First-principles data

When an O atom (bonded to 2 In and 1 Ga; 3.32 Å from the defect) at an O vacancy holding two H (charge +2; as one H on metal and a hydroxyl; the missing O was bonded to 2 In, 1 Ga and 1 Zn; nearest metals Ga at 1.9 Å, In at 2.2 Å, In at 2.6 Å, Zn at 2.6 Å and Zn at 3.5 Å) in a-InGaZnO4 at a low density of 4.75 g/cm³ is calculated with HSE06 on r2SCAN geometries (remark: such values missed their lab check; a learned potential made the glass), the ¹⁷O quadrupolar coupling constant C_Q is 4.90 MHz.